Computed values

the reaction Ni(CH2CHCH2)(Cp)* → Ni(CH2CHCH2)* + (Cp)* on Ni-terminated δ-Ni2Si(100) (axes b < a < c) by optB88-vdW//rev-vdW-DF2 (remark: this method puts whole depositions too far uphill) => reaction energy (each species adsorbed separately) -0.08 eV
dissociation of adsorbed AlFI$_{2}$ into adsorbed AlI$_{2}$ and F on the Al/Co-terminated CoAl(110) surface by r²SCAN+rVV10//rev-vdW-DF2 (remark: this method puts whole depositions too far uphill; an adsorbate has partly split; a bond is so stretched that an adsorbate may be little more than its pieces; the slab's lower magnetic state isn't used) => reaction energy (each species adsorbed separately) 1.07 eV
non-crystalline HfO$_{2}$, reaction Hf-O + CH3OH → Hf-OCH3 + H-O of one molecule with one Hf-O bond, one Hf–O bond (2.4 Å, chosen for a low saddle-point energy), Hf under attack 6-fold coordinated by O, leaving O 4-fold by Hf at 88°, 122° and 132° to the bond by rev-vdW-DF2 on r²SCAN+rVV10 geometries (remark: the same calculation in r2SCAN+rVV10 missed its lab check on reaction energies; a learned potential made the glass; other bonds change too; the search is unsure in glasses with a metal; the attacked bond doesn't fully break) => reaction energy (from the free gas and the empty glass, negative if favourable) 0.87 eV
reaction Ru(PhEt)(chd)* + O* → Ru(chd)* + cyclo[C(CH2CH3)(O)CHCHCHCHCH]* on Ru(0001), PhEt: ethylbenzene, chd: 1,3-cyclohexadiene by optB88-vdW//rev-vdW-DF2 (remark: this method puts whole depositions too far uphill) => reaction energy (each species adsorbed separately) -1.11 eV
*CF$_{2}$ → *CF + *F over Rh(211) by rev-vdW-DF2 (remark: not checked against measurements) => reaction energy (each species adsorbed separately) -0.86 eV
the reaction CHCCHC* → 2 CHC* on Ir(211) by RPBE//rev-vdW-DF2 (remark: not checked against measurements) => reaction energy (each species adsorbed separately) -0.95 eV
conversion of adsorbed C$_{2}$H$_{5}$ and adsorbed oxygen into adsorbed C$_{2}$H$_{4}$ and adsorbed OH on Mo(111) by RPBE//rev-vdW-DF2 (remark: not checked against measurements) => reaction energy (each species adsorbed separately) 0.10 eV
CHCHCHCHC* → CHCHCHCH* + C* step on the tetragonal MoSi$_{2}$(112) surface with Si termination by RPBE//rev-vdW-DF2 (remark: not checked against measurements; the surface itself rearranges) => reaction energy (each species adsorbed separately) 1.16 eV
silicon (100)-(2×1) with a single chlorine on each dimer atom, etch step (*Si)SiCl3 → *SiCl + SiCl2(g) (SiCl2 leaving; once the site has reacted with 2 Cl2), periodic surface cell, 1.18 nm² in area by ωB97M-V//r²SCAN+rVV10 (remark: r2SCAN+rVV10 missed its lab check on desorption; includes the strain of a crowded layer) => reaction energy (to the separated products) 0.73 eV, desorption energy of the gaseous product 0.16 eV
m-ZrO$_{2}$($\bar{1}$11) hydroxylated with 4.5 bridging OH nm⁻², reaction [C4H8O]H* + HfCl4 → [C4H8O]HfCl3* + HCl at a full inhibitor layer of butanal (bound by butanal + H* → C4H9O*; 3.0 per nm²), 1.33 nm² of surface per supercell by ωB97M-V//r²SCAN+rVV10 (remark: not checked against measurements; the separated products may be too high) => reaction energy (from the separated reactants to the separated products) -1.64 eV
SiHCl$_{3}$_ad → SiCl$_{3}$_ad + H_ad on RhSi(011) (MnP-type, Si-terminated, axes b < a < c) by rev-vdW-DF2 (remark: not checked against measurements) => reaction energy (each species adsorbed separately) -0.98 eV
clean (110) facet of W, reaction Zr(NMe2)4 → C8H23N4Zr* + H* (by C-H scission; Zr(NMe2)4 = tetrakis(dimethylamido)zirconium) at a full inhibitor layer of (dimethylamino)trimethylsilane (bound by SiMe3(NMe2) → SiC5H14N* + ½ H2; 2.0 per nm²), 1.48 nm² of surface per supercell by optB88-vdW//r²SCAN+rVV10 (remark: not checked against measurements; a product has no bond to the surface, and might desorb; the inhibitors move aside, over an unknown barrier) => reaction energy (from the separated reactants to the adsorbed products) -0.01 eV
(0001) LaF$_{3}$ surface, ligand transfer F* + Al(CH3)3 → CH3* + AlF(CH3)2, which hands CH3 to a top La atom (originally bonded to 9 F), periodic surface cell, 1.33 nm² in area by rev-vdW-DF2//r²SCAN+rVV10 (remark: not checked against measurements; the ligand ends on another atom) => reaction energy (from the separated reactants to the separated products) 0.86 eV, desorption energy of the gaseous product 0.93 eV
loss of one Br atom from adsorbed SiBrCH3 to the surface, forming SiCH3* and Br*, on Si-terminated Mo3Si(110) by optB88-vdW//rev-vdW-DF2 (remark: not checked against measurements) => reaction energy (each species adsorbed separately) -0.03 eV
*SiH(CH$_{3}$)$_{2}$ → *Si(CH$_{3}$)$_{2}$ + *H over Cu(111) by RPBE//rev-vdW-DF2 (remark: not checked against measurements) => reaction energy (each species adsorbed separately) 0.13 eV
loss of one H atom from adsorbed CHCHCHC to the surface, forming CCHCHC* and H*, on Si-terminated TiSi$_{2}$ (C54) (111) by r²SCAN+rVV10//rev-vdW-DF2 (remark: not checked against measurements; the surface itself rearranges) => reaction energy (each species adsorbed separately) 0.31 eV
non-crystalline Si$_{2}$N$_{2}$O, reaction Si-N + HF → Si-F + H-N of one molecule with one Si-N bond, one representative 1.75 Å bond, attacked Si coordinated by 2 O and 2 N, leaving N by 3 Si at 131° and 132° to that bond by r²SCAN+rVV10 (remark: this method missed its lab check on reaction energies; a learned potential made the glass) => reaction energy (from the free gas and the empty glass, negative if favourable) -0.13 eV
*CH$_{2}$CH → *CH$_{2}$C + *H over Co(0001) by optB88-vdW//rev-vdW-DF2 (remark: not checked against measurements) => reaction energy (each species adsorbed separately) -0.30 eV
the reaction AlH3F* → AlH2F* + H* on Al/Ir-terminated IrAl(110) by RPBE//rev-vdW-DF2 (remark: this method puts whole depositions too far uphill; a bond is so stretched that an adsorbate may be little more than its pieces) => reaction energy (each species adsorbed separately) -0.55 eV
organosilicate glass (SiCOH) with 25% of its bridges as Si-CH$_{2}$-Si (Si$_{32}$C$_{16}$O$_{48}$H$_{32}$ model), reaction Si-O + HCl → Si-Cl + H-O of one molecule with one Si-O bond, site selected as typical, Si–O distance 1.62 Å, first shell of 4 O for the attacked Si and 2 Si for the leaving O, Si–O–Si = 144° by r²SCAN on r²SCAN+rVV10 geometries (remark: the same calculation in r2SCAN+rVV10 missed its lab check on reaction energies; the glass is a bond-switching model; the attacked bond doesn't fully break) => reaction energy (from the free gas and the empty glass, negative if favourable) 1.05 eV
amorphous Al2SiO5, reaction Al-O + H2O → Al-OH + H-O of one molecule with one Al-O bond, lowest found in a search over such bonds by r²SCAN on r²SCAN+rVV10 geometries (remark: the same calculation in r2SCAN+rVV10 missed its lab check on reaction energies; a learned potential made the glass; the search is unsure in glasses with a metal; the attacked bond doesn't fully break) => reaction energy (from the free gas and the empty glass, negative if favourable) -1.63 eV
reaction CH2NH2* → CH2NH* + H* on Si-terminated ZrSi2(021) (axes c < a < b) by r²SCAN+rVV10//rev-vdW-DF2 (remark: not checked against measurements) => reaction energy (each species adsorbed separately) 0.02 eV
reaction Ti(N(CH3)2)3(Cp)* → Ti(CH3NCH2)(N(CH3)2)2(Cp)* + H* on Si-terminated TiSi(210) (axes b < c < a) by optB88-vdW//rev-vdW-DF2 (remark: this method puts whole depositions too far uphill) => reaction energy (each species adsorbed separately) 0.30 eV
dissociation of adsorbed CHNH$_{2}$ into adsorbed CNH$_{2}$ and H on the Co/Si-terminated CoSi(100) surface by rev-vdW-DF2 (remark: not checked against measurements) => reaction energy (each species adsorbed separately) 0.68 eV
the reaction CH3CHO* → CH3CO* + H* on Co/Si-terminated CoSi2(110) by optB88-vdW//rev-vdW-DF2 (remark: not checked against measurements) => reaction energy (each species adsorbed separately) 0.47 eV
N loss from TiNCl* to give TiCl* and N* on N/Ti-terminated TiN(100) by r²SCAN+rVV10//rev-vdW-DF2 (remark: this method puts whole depositions too far uphill) => reaction energy (each species adsorbed separately) 3.12 eV
otherwise H-passivated 4H-SiC(0001) surface with bilayer-high steps, reaction AlCl3(g) → AlCl2* + Cl* (dissociative adsorption) at two neighbouring atoms of a step's edge (bare C and bare C), slab model with a 2.62 nm² lateral cell by RPBE//r²SCAN+rVV10 (remark: not checked against measurements) => reaction energy (from the separated reactants to the product) -0.49 eV
methylated amorphous SiO2 (a model of SiOCH), with 2.8 Si-CH3 and 1.4 OH per nm², carrying the product of Ru(chd)(CO)3 → Ru(chd)(CO)2* + CO, reaction Ru(chd)(CO)2* + H2 → Ru(chd)(CO)(H2)* + CO, 1.45 nm² of surface per supercell by r²SCAN+rVV10 (remark: not checked against measurements; one patch of a glass that a learned potential made; the slab may have a lower form) => reaction energy (from the separated reactants to the adsorbed products) 1.26 eV, reaction energy (from the separated reactants to the separated products) 1.46 eV, desorption energy of the gaseous product 0.20 eV
fragmentation of adsorbed CH$_{3}$NCH into CH$_{3}$N and CH adspecies on Al-terminated RuAl(100) by rev-vdW-DF2 (remark: not checked against measurements) => reaction energy (each species adsorbed separately) 0.66 eV
Pt(CH$_{3}$)$_{2}$* → Pt(CH$_{3}$)* + CH$_{3}$* on Si-terminated PtSi(011) (b < a < c) by r²SCAN+rVV10//rev-vdW-DF2 (remark: this method puts whole depositions too far uphill; a pose with a barely broken bond is lower) => reaction energy (each species adsorbed separately) -0.98 eV
Cl-covered Si(001)-2×1, reaction SiH4(g) + Cl* → H* + SiH3Cl(g) (exchange with a surface group; the two bonds swap partners) at a surface Ge atom next to Ge, slab model with a 2.36 nm² lateral cell by ωB97M-V//r²SCAN+rVV10 (remark: not checked against measurements; other bonds change too) => reaction energy (from the separated reactants to the separated products) -0.29 eV, reaction energy (from the separated reactants to the adsorbed products, before desorption) -0.33 eV
Al(N(CH$_{3}$)$_{2}$)(CH$_{3}$)$_{2}$* → Al(CH$_{3}$)$_{2}$* + N(CH$_{3}$)$_{2}$* on the Al-terminated γ-TiAl(110) surface by rev-vdW-DF2 (remark: this method puts whole depositions too far uphill) => reaction energy (each species adsorbed separately) 0.38 eV